Formula & System & Method & Remark & Result \\
\hline
6-atom W cluster on clean h-La2O3(0001) & most stable structure located, not reacted with the substrate & r2SCAN+rVV10 & this method missed its lab check; rests on an intact structure that is metastable against reacting with the surface & −E_form per atom of the adsorbed cluster, relative to isolated adatoms (positive = stable) 3.19 eV; detachment energy of one atom to an isolated adatom 4.34 eV; E/atom above the bulk metal 2.98 eV; cluster binding energy per atom with respect to atoms in vacuum (> 0 if bound) 5.37 eV; reaction energy for dissociation into adsorbed fragments of 4 and 2 atoms 5.11 eV; reaction energy for dissociation into adsorbed fragments of 3 and 3 atoms 4.83 eV \\
Ni_4 cluster on the clean wurtzite ZnO(10-10) surface & most stable structure located, not reacted with the substrate & HSE06+D3(BJ)//r2SCAN+rVV10 & the same calculation in r2SCAN+rVV10 missed its lab check; the intact adatom is only metastable; the flat form isn't level & −E_form per atom of the adsorbed cluster, relative to isolated adatoms (positive = stable) 0.54 eV \\
Mn4/Al(111) & most stable structure located, not reacted with the substrate & RPBE & the same calculation in r2SCAN+rVV10 missed its lab check & −E_form per atom of the adsorbed cluster, relative to isolated adatoms (positive = stable) 0.51 eV; detachment energy of one atom to an isolated adatom 0.60 eV; cluster binding energy per atom with respect to atoms in vacuum (> 0 if bound) 2.35 eV \\
2-atom Mo nanocluster on adsorbate-free beta-Si3N4(0001) & most stable structure located, not reacted with the substrate & HSE06+D3(BJ)//r2SCAN+rVV10 & the same calculation in r2SCAN+rVV10 missed its lab check; an atom lies within the surface; the intact adatom is only metastable; the surface is metastable, as it has a lower form & −E_form per atom of the adsorbed cluster, relative to isolated adatoms (positive = stable) -0.06 eV; detachment energy of one atom to an isolated adatom -0.11 eV \\
indium cluster (n = 4) on a bare RuAl(110) substrate & most stable structure located, not reacted with the substrate & RPBE & the same calculation in r2SCAN+rVV10 missed its lab check; a larger cell may hold a lower, longer shape & −E_form per atom of the adsorbed cluster, relative to isolated adatoms (positive = stable) -0.06 eV; detachment energy of one atom to an isolated adatom -0.22 eV; cluster binding energy per atom with respect to atoms in vacuum (> 0 if bound) 2.64 eV; reaction energy for dissociation into adsorbed fragments of 2 and 2 atoms -0.25 eV \\
Fe_4 on F-terminated TiN(111), F filling every site of the next N layer & most stable structure located, not reacted with the substrate & RPBE & the same calculation in r2SCAN+rVV10 missed its lab check; rests on an intact structure that is metastable against reacting with the surface; an idealized termination & −E_form per atom of the adsorbed cluster, relative to isolated adatoms (positive = stable) 1.53 eV; detachment energy of one atom to an isolated adatom 2.48 eV; E/atom above the bulk metal 2.39 eV; cluster binding energy per atom with respect to atoms in vacuum (> 0 if bound) 1.88 eV; reaction energy for dissociation into adsorbed fragments of 2 and 2 atoms 2.80 eV \\
cluster of 2 Pd atoms on the clean (100) surface of distorted cubic TaN & most stable structure located, not reacted with the substrate & RPBE & the same calculation in r2SCAN+rVV10 missed its lab check; a soft, vacancy-free slab, unlike the real crystal & −E_form per atom of the adsorbed cluster, relative to isolated adatoms (positive = stable) 0.19 eV; detachment energy of one atom to an isolated adatom 0.38 eV; cluster binding energy per atom with respect to atoms in vacuum (> 0 if bound) 2.59 eV \\